As₂O₃ (space group P2₁/m) by r2SCAN+D3(BJ) => mean distance from the As site to its 3 nearest neighbours 1.804 Å